PBEsol on HSE06 geometries predicts that a Pt_i center in wurtzite GaN (P63mc, no. 186) (charge +3, spin 1/2, about C1 symmetry, nucleus: Ga with 4 N at 1.93 to 1.98 Å, 4.32 Å from the atom with the most spin) (remark: this charge is never the stable one; the isotropic part lacks core polarization) has an isotropic ⁶⁹Ga hyperfine coupling a of 109 MHz and an axial ⁶⁹Ga hyperfine coupling b (A∥ = a + 2b) of 16.3 MHz.